First-principles data

compound; space group; theory; lowest zone-center optical phonon frequency (negative if imaginary) [cm-1]
PtPdSi; F4̄3m; PET-OMat-S (machine-learned potential); 169.4
TiCrN₂; P4/mmm; GGA-PBEsol; 151.1
Be3ZnO4; Amm2; SevenNet-0 (machine-learned potential); 100.4
ZrSnS4; P2/m; r²SCAN+D3(BJ); 45.15
Ni3Ga2Sn2; C2/m; PET-OMat-S (machine-learned potential); 67.15
MoCrO₅S; Pm; PBE+D3(BJ); 41.10
RuWO₅; Amm2; CHGNet 0.3.0 (machine-learned potential); 69.28
ordered GaP₀.₅As₀.₂₅Sb₀.₂₅; R3m; MACE-MPA-0 (machine-learned potential); 43.28
BaSrBi; Imm2; PET-MAD-S 1.6 (machine-learned potential); 40.08
InSbSe₃; R3m; PET-OMAD-S+D3(BJ) (machine-learned potential); 55.64
ordered Hg₀.₅Zn₀.₅Se₀.₅Te₀.₅; R3m; PET-OMAD-S (machine-learned potential); 27.66
InAlCTe; R3m; PET-MAD-S 1.6 (machine-learned potential); 76.62